Calculated properties

When PdGeS in No. 29 is calculated with DFT (r2SCAN), the median optical transition energy E_med is 2.379 eV.
When FeAlGe in No. 107 is calculated with TPSS (remark: doubtful: it includes the strain energy of another functional's geometry), the formation energy from the elements is -0.2 eV/atom.
We ran SevenNet-0 (machine-learned potential) on LaBiAl2O6 in No. 123 and found that its G_VRH is 108.1 GPa, its isotropic Young's modulus in the Voigt–Reuss–Hill (VRH) scheme is 274.3 GPa, its stiffness matrix element C11 is 309.7 GPa, its stiffness matrix element C12 is 136.3 GPa, its stiffness matrix element C13 is 138.8 GPa and its stiffness matrix element C33 is 331.9 GPa.
When Ag12In3Sn in No. 123 is calculated with optB88-vdW, the calculated electronic band gap is 0.0 eV.
We ran HSE03 on Ru3Ni in No. 44 and found that its v_t (polycrystal) is 3.568 km/s and its Debye temperature from elastic wave velocities is 508.9 K.
We ran DFT (PBEsol) on Mg5ZnS4Te2 in P3m1 and found that its G_VRH is 13.82 GPa, its isotropic Young's modulus in the Voigt–Reuss–Hill (VRH) scheme is 37.96 GPa, its stiffness matrix element C11 is 71.74 GPa, its stiffness matrix element C12 is 39.44 GPa and its stiffness matrix element C13 is 36.97 GPa.
When Nb5Te4 in No. 87 is calculated with r²SCAN+rVV10, the calculated electronic band gap is 0.0 eV.
When Cs2MnF4 in No. 69 is calculated with DFT (PBEsol), the average electron effective mass is 0.43 m0.